1. LaSF(001) on a ZnTe(100) substrate: r2SCAN+rVV10 work of separation 0.30 J/m², shortest distance across 2.54 Å, interface dipole -0.27 eV
2. AlN(112̄0)–In(101) interface: r2SCAN+rVV10 (remark: this method failed its lab check) work of separation 1.05 J/m², work of adhesion (at most twice the metal's surface energy) 1.03 J/m², contact angle 0 degrees
3. LaZn(110)/FeGa₃(101) Schottky contact: r2SCAN+rVV10 with HSE06 band edges (remark: this method failed a lab check: a barrier's change between two metals on one substrate) electron barrier 0.44 eV, hole barrier 0.48 eV
4. AlF₃(011̄2) on a PbSe(100) substrate: r2SCAN+rVV10 work of separation 0.22 J/m², shortest distance across 2.87 Å, interface dipole -0.19 eV
5. CdSnP₂(110) on top of CuInSe₂(110): r2SCAN+rVV10 (remark: not checked against measurements) valence offset (film less substrate) -0.39 eV, conduction offset (film less substrate) 0.43 eV
6. SnO(001) on top of MgO(100): r2SCAN+rVV10 with HSE06 band edges valence offset (film less substrate) 1.91 eV, conduction offset (film less substrate) -4.54 eV
7. YGe/6H-SiC(0001) contact: r2SCAN with HSE06 band edges (remark: this method failed its lab check) electron barrier 0.98 eV, hole barrier 1.93 eV
8. NbPd₃(112)/La₄Ti₃O₁₂(0001) Schottky contact: r2SCAN+rVV10 with HSE06 band edges (remark: this method failed a lab check: a barrier's change between two metals on one substrate) electron barrier 0.44 eV, hole barrier 4.06 eV
9. Ni₂Si(210)–Ni(001) interface: r2SCAN+rVV10 (remark: this method failed its lab check) work of separation 4.17 J/m², work of adhesion (at most twice the metal's surface energy) 4.17 J/m², contact angle 65 degrees
10. NiGe(010)/Ge(001) interface with Al substituted for Ge, 0.78×10¹⁴ per cm²: r2SCAN meta-GGA (remark: an idealized interface; this method failed its lab check) segregation energy (from the interior of Ge) -0.89 eV, segregation energy (from the interior of NiGe) -0.17 eV
11. amorphous Al0.7Zn0.3O1.35 on GaN: r2SCAN with hybrid band edges (remark: a learned potential made the glass) hole barrier 1.148 eV
12. ZnWO₄(010)–Ag(111) interface: r2SCAN+rVV10 spacing 2.46 Å
13. SrRuO₃(010) on a TiO₂(112) [I4₁/amd] substrate: r2SCAN+rVV10 shortest distance across 1.95 Å, interface dipole -0.74 eV
14. junction between Ge₀.₉₆₈₇₅Sn₀.₀₃₁₂₅ and Al₀.₃₁₂₅Ga₀.₆₈₇₅As on Ge(110): HSE06 + spin-orbit coupling (remark: this method failed a lab check: barrier for electrons) electron barrier from the first layer into the second 0.280 eV
15. CoB(001) on a MgF₂(110) substrate: r2SCAN+rVV10 shortest distance across 1.97 Å, interface dipole -0.07 eV
16. Se in place of Si at the interface of C49-TiSi2(010) on Si(001), 1.69×10¹⁴ per cm²: HSE06 hybrid DFT (remark: the contact is strongly strained; the reference site may not be converged; a lone dopant may differ; an idealized interface; the same calculation in r2SCAN failed its lab check) segregation energy (from the interior of Si) -2.99 eV, segregation energy (from the interior of C49-TiSi2) -2.77 eV, partition energy (inside C49-TiSi2 less inside Si) -0.22 eV